| formula | system | method | remark | excess stress per surface in the direction of the 5.30 Å cell edge (positive values tensile) [N/m] | excess in-plane normal force per unit width per face perpendicular to the 5.30 Å cell edge (positive in tension) [N/m] | unsigned excess shear stress τ per film face along the cell's 5.30 Å side [N/m] |
|---|---|---|---|---|---|---|
| freestanding HfO<sub>2</sub> membrane with (011) faces and 8 cation layers, derived from the polar oIII polymorph (Pca2_1) | clean slab at +1.5% equibiaxial strain, polar axis along [001] | r2SCAN+rVV10 | not checked against measurements; includes the effect of the field from its faces' net charge; it may have no barrier to the lower form; only metastable | -3.03 | 2.20 | 2.28 |